First-principles data

Compound  Symmetry  Functional  Reflectivity (450 nm) [%]  Reflectivity (550 nm) [%]  Reflectivity (633 nm) [%]  Reflectivity (650 nm) [%]
Ni5InSi  P4/mmm  r2SCAN  49  59  63  64
cubic Mg3Ir2Si  #227  r2SCAN  48  49  50  50
orthorhombic SrSnSb  #63  r2SCAN+rVV10  45  37  33  32
orthorhombic CaLaAgSi3  #69  r2SCAN  44  45  38  38
tetragonal YMg4Au2  #136  r2SCAN  61  72  76  76
orthorhombic Ca4InGeN2  #38  r2SCAN  37  45  46  48
orthorhombic CaAg2Zn  #63  r2SCAN  75  77  80  79
hexagonal Nb4GeC3  #194  r2SCAN  54  58  60  60
tetragonal Y2SnGe2  #127  r2SCAN  50  52  59  60
rhombohedral NiCu4  #166  r2SCAN  59  65  69  70
orthorhombic Ta3Mo2Rh  #65  r2SCAN  59  65  63  63
CaY2Zn2  Cmcm  r2SCAN  53  50  52  53